First-principles data

crystal	symmetry	functional	remark	result
monoclinic LaMoF6	#12	r2SCAN+U	-	first-order pressure coefficient of the electronic gap 13.9 meV/GPa; calculated volumetric deformation potential of the energy gap -0.82 eV; calculated dE_g^dir/d ln V -0.91 eV; volume dependence of the magnetic moment, ∂ln m/∂ln V 0.01; bulk modulus −V(∂P/∂V) 59.0 GPa
cubic TiNiCuIn	#216	r²SCAN	-	mean Bader charge on titanium atoms 1.35 e; mean Bader charge on nickel atoms -0.84 e; mean Bader charge on copper atoms -0.54 e; mean Bader charge on indium atoms 0.03 e
monoclinic C5H4BrCl2CuN	#15	r2SCAN+rVV10	-	first-order pressure coefficient of the electronic gap -43.5 meV/GPa; calculated volumetric deformation potential of the energy gap 0.59 eV; calculated dE_g^dir/d ln V 0.54 eV; volume dependence of the magnetic moment, ∂ln m/∂ln V 0.03; bulk modulus −V(∂P/∂V) 13.6 GPa
orthorhombic CaRuSn2	#63	r²SCAN	-	σ_abs/V for a small spherical nanoparticle in water at λ = 400–700 nm 17 μm²/μm³; σ_abs/V for a small spherical nanoparticle in water at λ = 700–1350 nm 7.2 μm²/μm³
orthorhombic Rb2ZrSiO5	#62	r2SCAN shifted to the HSE06 gap	-	refractive index at 589 nm for light polarized along a 1.83; refractive index for 589 nm light polarised parallel to the b-axis 1.85; refractive index along the c axis at 589 nm 1.83
orthorhombic Lu7Pd2Te2	#44	r²SCAN	-	DOS at the Fermi level (SOC included) 0.76 per eV per atom
monoclinic Sc5ZrN4	#12	r²SCAN	metallic, and in good metals electrons carry most of the heat	bulk modulus divided by modulus of rigidity 1.39; longitudinal sound velocity v_L 8.21 km/s; S-wave velocity V_S 4.98 km/s; average speed of sound 5.50 km/s; Debye temperature (Θ_D) 677 K; theoretical minimum κ_L 1.7 W/(m·K)
monoclinic KCdVBr6	#15	r2SCAN+U+rVV10	-	electron DOS effective mass 10 mₑ; effective conduction band density of states (300 K) 7.9e+20 cm^-3; splitting between the lowest CB and the next like-spin CB 0.00 eV; m_h 13 mₑ; hole DOS effective mass 10 mₑ; effective density of states at the valence band edge at 300 K 8.2e+20 cm^-3
ZrTi3V8	Cm	r²SCAN	-	volume dependence of the magnetic moment, ∂ln m/∂ln V 7.72; bulk modulus −V(∂P/∂V) 98.9 GPa
hexagonal MoRu2	#194	r²SCAN	-	E_form 0.24 eV/atom
orthorhombic ScHfSi4	#38	r²SCAN	-	L* value 79; a* 0.00; CIE b* 4; chroma C* 4
monoclinic K3PaTi2Te6	#12	r2SCAN+rVV10	-	per-atom electron population of the occupied K(3p) states 6.0; band center ε_3p − E_F of occupied K states -15.15 eV; per-atom electron population of the occupied Pa(6d) states 2.7; per-atom electron population of the occupied Pa(5f) states 1.8; band center ε_5f − E_F of occupied Pa states -1.38 eV; per-atom electron population of the occupied Ti(3d) states 2.8
hexagonal zirconium tribromide	#193	r2SCAN+rVV10	-	first-order pressure coefficient of the electronic gap -73.7 meV/GPa; calculated volumetric deformation potential of the energy gap 1.04 eV; calculated dE_g^dir/d ln V 0.31 eV; volume dependence of the magnetic moment, ∂ln m/∂ln V 0.45; bulk modulus −V(∂P/∂V) 14.2 GPa
monoclinic Cs3Ce2AcSe6	#12	r2SCAN+rVV10	-	Bader volume averaged over Cs sites 39.3 Å³; Bader volume averaged over Ce sites 21.9 Å³; Bader volume averaged over Ac sites 26.2 Å³; Bader volume averaged over Se sites 40.7 Å³
hexagonal AuAlS2	#194	r²SCAN	-	effective mass of holes in the a–b plane 0.76 mₑ; m_h* (∥ c) 0.65 mₑ
tetragonal CuGa3As2Se2	#115	r2SCAN shifted to the HSE06 gap	-	ordinary-ray index of refraction at a wavelength of 589 nm 3.31; refractive index along the c axis at 589 nm 3.55
hexagonal Hf3Nb2Ga3	#193	r²SCAN	-	interband contribution to ε_2 at 3 eV 13; interband contribution to ε_2 at 5 eV 9.6
rhombohedral NiFe(PO4)2	#146	r2SCAN+U	-	elastic tensor component C15 0.8 GPa
tetragonal Ag3Zn2Al	#123	r²SCAN	-	Re(ε) at 633 nm -7.3; imaginary part of the relative permittivity at 633 nm 21
La2RhPd	C2/m	r²SCAN	-	σ_abs/V for a small spherical nanoparticle in water at λ = 400–700 nm 14 μm²/μm³; σ_abs/V for a small spherical nanoparticle in water at λ = 700–1350 nm 5.6 μm²/μm³
rhombohedral W2Cr3Si	#166	r²SCAN	-	E_form -0.03 eV/atom
tetragonal AgAu7In2Sn2	#139	r²SCAN	-	per-atom electron population of the occupied Ag(4d) states 9.9; band center ε_4d − E_F of occupied Ag states -4.51 eV; per-atom electron population of the occupied Au(5d) states 9.7; band center ε_5d − E_F of occupied Au states -4.73 eV; per-atom electron population of the occupied In(5s) states 1.5; band center ε_5s − E_F of occupied In states -5.13 eV
monoclinic Sr3Pd4Sn7	#12	r²SCAN	-	nearest-neighbour bond length d(Pd–Sn) 2.70 angstrom; nearest-neighbour bond length d(Sr–Pd) 3.30 angstrom; nearest-neighbour bond length d(Sr–Sn) 3.32 angstrom
orthorhombic VW14Mo	#65	r²SCAN	-	reflectivity (450 nm) 52 %; reflectivity (550 nm) 55 %; reflectivity (633 nm) 57 %; reflectivity (650 nm) 57 %